Calculated properties

[revTPSS] NbFeAs in F-43m, #216: direction-averaged hole mass m_h (harmonic mean) = 0.891 m_e
[r2SCAN+rVV10] Zr3TiN4O2 in Cm, #8 (remark: doubtful): direction-averaged hole mass m_h (harmonic mean) = 1.580 m_e
[rVV10] K2YO6I in Fm-3m, #225 (remark: doubtful): direction-averaged hole mass m_h (harmonic mean) = 1.800 m_e
[WC] SrRuHgH6 in R3m, #160: direction-averaged hole mass m_h (harmonic mean) = 3.791 m_e
[DFT-r2SCAN] In5P3As2 in Imm2: direction-averaged hole mass m_h (harmonic mean) = 0.118 m_e, Hill shear modulus = 32.36 GPa, modulus of elasticity (Hill average) = 83.07 GPa, ν (Hill average) = 0.283, H_V (empirical estimate) = 4.887 GPa
[r2SCAN+rVV10] Nb2OsNiSn2 in I-42d, #122: direction-averaged hole mass m_h (harmonic mean) = 0.390 m_e
[DFT-r2SCAN] LiTaOsSn in F-43m, #216: direction-averaged hole mass m_h (harmonic mean) = 0.488 m_e
[DFT-r2SCAN] MgCdCa2O4 in R3m, #160: direction-averaged hole mass m_h (harmonic mean) = 1.178 m_e
[DFT-r2SCAN] BaMgSO in Cmcm, #63: direction-averaged hole mass m_h (harmonic mean) = 0.841 m_e, Hill shear modulus = 37.10 GPa, modulus of elasticity (Hill average) = 92.18 GPa, maximum zone-centre phonon frequency ω_max of the modelled cell = 670.9 cm^-1, ν (Hill average) = 0.242, longitudinal sound velocity v_l (polycrystalline) = 5.064 km/s
[r2SCAN+rVV10] CaCdOSe in P6_3mc, #186: direction-averaged hole mass m_h (harmonic mean) = 0.419 m_e
[PBEsol+D3(BJ)] BeMg3SeS3 in Cm, #8 (remark: doubtful): direction-averaged hole mass m_h (harmonic mean) = 0.679 m_e
[DFT-r2SCAN] Cs2RbInI4 in P2/m, #10 (remark: doubtful): direction-averaged hole mass m_h (harmonic mean) = 1.525 m_e
[DFT-r2SCAN] Cd6MgTe7 in R3m: direction-averaged hole mass m_h (harmonic mean) = 0.271 m_e
[PBEsol+U] LiCuGa2O4 in P-6m2, #187: direction-averaged hole mass m_h (harmonic mean) = 3.028 m_e
[DFT-r2SCAN] Ca3ZnO4 in Pm, #6 (remark: doubtful): direction-averaged hole mass m_h (harmonic mean) = 1.643 m_e
[DFT-r2SCAN] NaBiSn2O6 in Imm2, #44: direction-averaged hole mass m_h (harmonic mean) = 2.196 m_e
[SCAN+rVV10] Mg2BeHgTe4 in P-42m, #111: direction-averaged hole mass m_h (harmonic mean) = 0.278 m_e, excess enthalpy over a mechanical mixture of P-43m Be3HgTe4 and P-43m Mg3HgTe4 = 15.89 meV atom⁻¹
[DFT-r2SCAN] InGaAl2Sb4 in Amm2, #38: direction-averaged hole mass m_h (harmonic mean) = 0.129 m_e, Hill shear modulus = 29.56 GPa, modulus of elasticity (Hill average) = 74.47 GPa, ν (Hill average) = 0.260, H_V (empirical estimate) = 4.463 GPa
[DFT-r2SCAN] lithium fluorosilicate in P-31m, #162 (remark: doubtful): direction-averaged hole mass m_h (harmonic mean) = 6.482 m_e
[PBEsol+D3] In3GaSe2S2 in R3m, #160: direction-averaged hole mass m_h (harmonic mean) = 0.170 m_e, Hill shear modulus = 20.96 GPa, modulus of elasticity (Hill average) = 53.31 GPa, elastic modulus C11 = 81.11 GPa, elastic modulus C12 = 28.18 GPa
[PBEsol+D3] LuAs2O4Cl in P4/mmm, #123: direction-averaged hole mass m_h (harmonic mean) = 1.088 m_e
[DFT-HSE06] SrNiSeO6 in P312 (remark: doubtful): direction-averaged hole mass m_h (harmonic mean) = 3.451 m_e
[r2SCAN+D3(BJ)] ScSb3Se6 in R3m, #160: direction-averaged hole mass m_h (harmonic mean) = 0.618 m_e
[SCAN+rVV10] BaCdO2 in P3_121, #152 (remark: doubtful): direction-averaged hole mass m_h (harmonic mean) = 4.210 m_e